DFT results

DFT-r2SCAN predicts that ScTiCoIr [#216] has an average Bader volume of Sc of 9.5 Å^3, an average Bader volume of Ti of 9.9 Å^3, an average Bader volume of Co of 15.8 Å^3 and an average Bader volume of Ir of 25.5 Å^3.
DFT-r2SCAN predicts that Ni₁₄IrGe [#38] has an average Bader volume of Ni of 10.6 Å^3, an average Bader volume of Ir of 15.8 Å^3 and an average Bader volume of Ge of 11.7 Å^3.
r2SCAN+rVV10 predicts that C14H16CuN2O6 [P-1] has an average Bader volume of N of 12.4 Å^3, an average Bader volume of H of 5.8 Å^3, an average Bader volume of Cu of 11.8 Å^3, an average Bader volume of C of 9.5 Å^3 and an average Bader volume of O of 16.5 Å^3.
DFT-r2SCAN predicts that Fe₄Pd₅Cu [#123] has an average Bader volume of Fe of 11.1 Å^3, an average Bader volume of Pd of 16.2 Å^3 and an average Bader volume of Cu of 11.2 Å^3.
r2SCAN+U predicts that Ca2FeGaO5 [Pnma] has an average Bader volume of Ca of 11.7 Å^3, an average Bader volume of Fe of 7.4 Å^3, an average Bader volume of Ga of 9.2 Å^3 and an average Bader volume of O of 14.2 Å^3.
r2SCAN+U+rVV10 predicts that AgMnScBr6 [P-31c] has an average Bader volume of Ag of 20.2 Å^3, an average Bader volume of Mn of 12.1 Å^3, an average Bader volume of Sc of 10.3 Å^3 and an average Bader volume of Br of 33.8 Å^3.
DFT-r2SCAN gives Mn₂Se₃ [#12] an average Bader volume of Mn of 11.2 Å^3 and an average Bader volume of Se of 28.6 Å^3.
r2SCAN+rVV10 predicts that CoCrTe₂ [#14] has an average Bader volume of Co of 13.1 Å^3, an average Bader volume of Cr of 12.4 Å^3 and an average Bader volume of Te of 35.0 Å^3.